## HfO2(001) (monoclinic), hydroxylated, 7.6 bridging OH·nm⁻², ordered monolayer of the aminosilane C22H49NSi (O-H* + R-SiMe2(NMe2) → O-SiMe2R* + HNMe2, R = octadecyl), molecules packed at 2.53 per nm², 2 to a cell
rev-vdW-DF2 results
remark: this kind of calculation missed its lab check
ML thickness (top atom of uncoated substrate to top atom of film, leaving out H): 13.6 Å

## amorphous ternary oxide containing indium and gallium in a mole ratio of 1 to 1, 108 O atoms, defect-free, melt-quenched sample 7
r²SCAN results
remark: such values missed their lab check; a learned potential made the glass
all-site mean magnitude of C_Q (e²qQ/h) for ¹⁷O: 4.37 MHz
mean absolute ¹⁷O quadrupolar coupling constant C_Q over the 79 sites coordinated by 3 metal atoms: 4.98 MHz
mean absolute ¹⁷O quadrupolar coupling constant C_Q over the 29 sites coordinated by 4 metal atoms: 2.70 MHz